{"formula": "monoclinic NaH₂BS₃O₁₂", "sg": "#5", "xc": "hybrid DFT (HSE06)", "calculated least direct gap [eV]": 8.21}
{"formula": "cubic RbAgNiF₆", "sg": "#216", "xc": "r2SCAN+U", "largest atomic moment [μB]": 1.48, "magnetisation [T]": 0.00}
{"formula": "tetragonal CrO", "sg": "#139", "xc": "DFT (r2SCAN)", "net magnetic moment [μB/atom]": 0.00}
{"formula": "rhombohedral Lu₃BiO₆", "sg": "#148", "xc": "DFT (r2SCAN)", "volume [Å³/atom]": 14.8}
{"formula": "tetragonal Mg₄Pd₃Bi", "sg": "#123", "xc": "DFT-PBE", "net magnetic moment [μB/atom]": 0.00}
{"formula": "monoclinic NaB₃O₅", "sg": "#9", "xc": "DFT-PBE", "net magnetic moment [μB/atom]": 0.00}
{"formula": "orthorhombic Cs₂MnO₄", "sg": "#62", "xc": "r2SCAN+U", "remark": "the magnetic order is undecided", "largest atomic moment [μB]": 0.82, "magnetisation [T]": 0.08, "lead of parallel spins over the best other order [meV per magnetic atom]": 0.0}
{"formula": "rhombohedral La₂Fe₅Co₉Zn₃", "sg": "#160", "xc": "DFT (r2SCAN)", "net magnetic moment [μB/atom]": 1.40}
{"formula": "V3Os", "sg": "Fm-3m", "case": "element: N", "xc": "DFT (r2SCAN)", "mean binding energy of N in the voids [eV per atom]": 1.44, "swelling on filling with N [%]": 20.8, "energy above rivals once filled with N [meV per atom]": 257, "size of the change of volume for each N atom added [Å³]": 5.5, "mean binding energy of the N that fills it [eV]": 1.44}
{"formula": "2M-WS₂", "xc": "r2SCAN+rVV10", "net magnetic moment [μB/atom]": 0.00}
{"formula": "cubic Mg₂Mn₃Ni₈Sn₃", "sg": "#221", "xc": "DFT (r2SCAN)", "density [g/cm³]": 7.96, "energy above competing phases [meV/atom]": 47, "cohesive energy [eV/atom]": 3.98, "states at Fermi level [per eV per atom]": 0.63}
{"formula": "orthorhombic Tl₂Cu₂GeTe₄", "sg": "#42", "xc": "HSEsol", "calculated band gap [eV]": 0.64}